Simulation summary

Q: What does DFT-HSE06 give for cubic perovskite BaO$_3$Sn?
A: The calculated minimum direct energy gap is 3.05 eV and the density ρ is 7.21 g/cm3.
Measurements on it find a smallest direct gap of 3.5 eV (cubic perovskite, approximate) and a density of 7.24 g/cm³.